[optB88-vdW] monoclinic Ca4Se5Sr2Te in C2/m, No. 12 (remark: doubtful: it includes the strain energy of another functional's geometry): energy of mixing from SrCa2Te3 and SrCa2Se3 in the P-3m1 structure = 11.54 meV/atom